Computed values

r2SCAN ΔSCF run on 4H-SiC (P63mc), phosphorus–gallium complex (P_Si–Ga_Si), 4H polytype, charge 0, on the Si site with 4 C at 1.89 to 1.90 Å and the Si site with 4 C at 1.88 to 1.89 Å, atom: P with 4 C at 1.78 to 1.83 Å, part of the defect (remark: such values missed their lab check, which had only other elements) finished: P 2p BE shift referenced to the phosphorus-on-silicon defect with charge +1 = -0.49 eV, initial-state P 2p binding-energy shift with respect to the P_Si defect with charge +1 = -0.50 eV, P 2p XPS shift due to final-state effects (referenced to phosphorus substituting for silicon in the +1 charge state) = 0.01 eV
r2SCAN ΔSCF run on zinc-blende GaP (F-43m), vacancy of P next to interstitial H, charge 0, atom: P with 4 Ga at 2.37 to 2.41 Å, 3.7 Å from the defect (remark: such values missed their lab check, which had only other elements; one k-point can split like atoms by about 0.3 eV) finished: binding-energy shift of the P 2p photoemission peak from its position in the defect-free material = 0.12 eV, initial-state P 2p binding-energy shift with respect to the pristine crystal = 0.19 eV, final-state term of the P 2p CLS (referenced to the defect-free bulk) = -0.07 eV
HSE06 ΔSCF on r2SCAN geometries run on hafnon (HfSiO4), phosphorus–aluminum complex (P_Si–Al_Si), charge 0, atom: P with 4 O at 1.54 to 1.55 Å, part of the defect (remark: such values missed their lab check, which had only other elements) finished: P 2p BE shift referenced to the phosphorus-on-silicon defect with charge +1 = -0.30 eV